According to r2SCAN, interstitial H near the Al2O3/GaN(0001) interface (5.1 Å into the amorphous Al2O3 from interface 1, the Ga face, (0001), of GaN against Al2O3, bonded to 1 O at charge +1, bonded to 1 Al at charge -1) (remark: one site in one model; shallow levels aren't counted; includes a wider rearrangement of the stack) has a charge state with the lowest formation energy at every Fermi level in the GaN gap of 1 e.
According to r²SCAN+rVV10, an O atom (in C2F3O2; bonded to C, and to Hf of the surface; one of 2 alike) of reacted CF3COOH (split into C2F3O2 (on Hf) and H (on O)) on a-HfO2 with OH coverage of 6.7 nm⁻² (coverage 0.84 per nm²) (remark: one small patch, and a learned potential made the glass; other products may be lower) has a d_O-C of 1.26 angstrom, an interatomic distance of the O-Hf bond (adsorbate to substrate) of 2.30 angstrom and a height z (z = 0 at the top heavy atom of the adsorbate-free surface) of -1.2 angstrom.
According to r2SCAN, carbon interstitial at the coincident-site interface joining the tetragonal polymorph of WSi2(110) to the Ti-terminated TiN(111) face (one solute atom per 0.71 nm², matched at 4:9 surface cells, rotated by 0.2°, TiN strained by 1.2% and 0.4%) (remark: this method missed its lab check; an idealized interface, with no sites tried inside the TiN; the conductor would break within itself first) has a change in Griffith work of interfacial separation per solute atom (Rice-Wang, negative if embrittling), solute on the WSi2 fracture surface of -0.87 eV and a ΔW_sep/A, solute on the WSi2 fracture surface of -0.20 J m-2.
According to r²SCAN+rVV10, perovskite SrTiO3 with 2 Gd for Sr and 1 Sr vacancy in 8 formula units (lowest arrangement found, stress-free, space group Pmm2, pseudocubic axes a ≤ b ≤ c) (remark: not checked against measurements) has a cell parameter a of 3.846 angstrom, a lattice parameter b of 3.846 angstrom, a lattice constant c of 3.963 angstrom, a unit-cell volume per formula unit (V/Z) of 58.62 Å^3 and a mean octahedron–anion–octahedron bond angle of 162.0 deg.
At the r²SCAN+rVV10 level, the etch step H2O2(g) → H2O (near the surface, with no covalent bond to it) + O (on the site's own Si and its neighbour Si), with the surface's Si-Si parted (the first reaction of H2O2 near the Si-Si back bond of (*Si)(*SiH)2Si(OH)) on Si(110) with a monolayer of H (one on each outermost Si atom) (1.25 nm² cell) (remark: its k-points omit Γ, so the gap may be too wide) shows a slab HOMO energy vs. vacuum before the reaction step of -5.38 eV and an energy of the lowest unoccupied state of the initial slab, referenced to vacuum of -3.31 eV.
At the rev-vdW-DF2 level, Si(CH3)2(OH) on W(110) (remark: this method missed its lab check) shows a formation energy with CH4(g), SiH4(g), H2O(g) and H2(g) as reference species of -1.99 eV.
At the LAK on r²SCAN geometries level, a Ga atom (bonded to 4 O; 3.17 Å from the defect) at interstitial H (charge -1; as H on metal; nearest metals In at 1.8 Å, In at 1.9 Å, Ga at 2.7 Å, Ga at 3.2 Å and In at 3.4 Å) in a-In–Ga–Zn–O with cation ratio In:Ga:Zn = 2:2:1 (remark: such values missed their lab check; a learned potential made the glass; usually not the lowest form at this charge) shows a nuclear quadrupole coupling constant C_Q of ⁷¹Ga of 15.0 MHz.
At the RPBE//r²SCAN+rVV10 level, the etch step HBr(g) → Br (on 3 Au) + H (on 1 Au) (HBr breaking its H-Br bond) on bare gold (111) facet (1.16 nm² cell) (remark: not checked against measurements) shows an E(TS) − E(adsorbed state) of 0.51 eV, a transition state energy with respect to the separated reactants of 0.65 eV, an activation energy of the reverse reaction of 0.23 eV and a max_(i<j) (Ej − Ei) along the reaction path of 0.65 eV.
At the RPBE//r²SCAN+rVV10 level, the removal of one surface atom as CH4(g) on H adsorbed on clean diamond C(100)-2×1 with unbuckled dimers, 19.8 atoms/nm² (1.01 nm² cell) (remark: not checked against measurements; a rebuilt layer, which a real surface needn't reach; an upper bound; r2SCAN+rVV10's magnetism here may be an artefact) shows a lowest removal energy found among the sites, with any ligands supplied by the surface of -0.60 eV.
At the RPBE on r²SCAN+rVV10 geometries level, one Ti atom on free-standing pristine monolayer 1H-MoTe2 (remark: not checked against measurements; a trap on the path costs more to leave; assumes that the spin changes freely) shows an activation energy for penetration of the sheet from the site where it lands of 0.56 eV.
According to PBEsol on r²SCAN+rVV10 geometries, an isolated slab with 6 metal-atom layers built from bulk ferroelectric Pca21 Hf0.5Zr0.5O2 in the (100) orientation (polar axis c, Hf and Zr in alternate planes, 1×2 cell, bare, doped with 2 Y for Hf and 1 O vacancy per 51 Å² cell, dopants in the middle layers) (remark: not checked against measurements; the doped film is only metastable) has an energy to dissolve bixbyite Y2O3 in the host and precipitate monoclinic HfO2 of 0.515 eV per Y.
At the r²SCAN+rVV10 level, the reaction Si-O + HCl → Si-Cl + H-O of one molecule with one Si-O bond in organosilicate glass (SiCOH) with CH2 as a quarter of its bridges (modelled as Si32C16O48H32) (at one 1.62 Å bond picked as typical, with the attacked Si bonded to 4 O, and the leaving O to 2 Si at an angle of 144° to the bond) (remark: the glass is a bond-switching model) shows a zero-point correction ΔE_ZPE for the intact molecule adjacent to the bond before reaction (vs. isolated molecule and pristine glass) of 0.05 eV.
At the RPBE + defect scattering theory level, off-center Cl on the Al site in Al3Ir in #194 (the 4f Al site) (remark: not checked against measurements; the lattice has imaginary phonons in one or more functionals; a host atom left its site as it relaxed; may depend on the cell's size) shows a direction-averaged residual resistivity per atomic percent in the dilute limit of 75.1 μΩ cm per at.%.
At the RPBE on rescaled rev-vdW-DF2 geometries level, Mg_Al in Al3Sc(111) (Al/Sc-terminated, site depth 4.9 Å) (remark: the same calculation in rev-vdW-DF2 missed its lab check on pure metals) shows a Mg_Al defect formation energy with chemical potentials from solid Mg and solid Al of 0.57 eV.
According to ωB97M-V//ωB97X-D3(BJ), the gas-phase dissociation Te(SiH3)Cl⁻ → Te(SiH3) + Cl⁻ (remark: not checked against measurements) has a dissociation energy (T = 0 K) of 0.80 eV.
According to RPBE//rev-vdW-DF2, (CH3)3CN adlayer/MoSi2(10-11) (hexagonal phase, Si-terminated) (1.78 nm² cell) (remark: not checked against measurements; the surface itself rearranges; may be far too high, as forms that rebuild the surface were set aside) has a mean energy of formation per adspecies at a surface density of 4.5 nm⁻², relative to CH4(g), NH3(g) and H2(g) of 5.02 eV.
At the ωB97X-D3(BJ) level, gaseous GeMe⁻ (triplet, anion of: methylgermanium) shows a net atomic charge of germanium in the Hirshfeld scheme of -0.66 e, a total Hirshfeld charge of the methyl group of -0.34 e, a spin population (Hirshfeld) of the germanium atom of 1.82 and a net Hirshfeld spin population (α − β) on Me of 0.18.
At the PBEsol level, Cu in Fm-3m (in shear on (110) along [1-10], other stresses relaxed) (remark: not checked against measurements) shows an engineering shear strain at peak shear stress of 14 %.
At the HSE06 level, Na on In's site in zinc-blende InP in F-43m (with the pure elements as reservoirs) (remark: not checked against measurements) shows a formation energy for EF in the middle of the band gap of 2.32 eV, a stable charge state q at midgap EF of -2 e, a charge-state -1 formation energy (EF at the VB maximum) of 3.20 eV and a charge-state -2 formation energy (EF at the VB maximum) of 3.74 eV.
At the HSE06 level, Fe_S defect in a free-standing 2H-WS2 monolayer (remark: a hybrid suits the metal reservoir poorly; not checked against measurements) shows a formation energy of the neutral defect with respect to body-centered cubic iron and α-sulfur of 3.79 eV.
According to r2SCAN, an additional magnesium atom in the amorphous TiO2 matrix (charge +2, mean over cells' lowest sites) (remark: a learned potential made the glass) has a Bader partial charge of magnesium of 1.78 e and a M_tot of 0 μB.
At the RPBE//rev-vdW-DF2 level, CH3CH2CH3(ads) → CH3CH2CH2(ads) + H(ads) on TiSi(210) (Si termination, b < c < a setting) shows an apparent activation barrier, referenced to the gas-phase reactant of 1.50 eV.
At the r2SCAN level, an O atom (bonded to 1 In and 2 Zn; 3.99 Å from the defect) at interstitial H (charge +1; as a hydroxyl; nearest metals Ga at 2.4 Å, Zn at 2.7 Å, Zn at 2.9 Å, Zn at 2.9 Å and Ga at 3.1 Å) in amorphous InGaZnO4 of low density (5.24 g/cm³) (remark: not checked against measurements; a learned potential made the glass; without the cell's charged background, about 0.2 eV higher per unit of positive charge; with the core hole its sign may differ) shows an initial-state contribution to the O 1s binding energy shift from the average over O atoms in the defect-free film of -0.41 eV and an O 1s binding energy shift in the initial-state approximation, relative to the same atom without the defect of 0.17 eV.
According to r²SCAN + Landauer transport, the (50-52) boundary between twin-related grains of WC-type MoP (remark: this method missed its lab check on pure metals' clean boundaries; a lower structure may exist; may depend on the cell's size) has a specific resistance of 2.86 fΩ m², a R̄ of 64.2 % and an areal Landauer conductance of 0.2241 ×10¹⁵ S/m².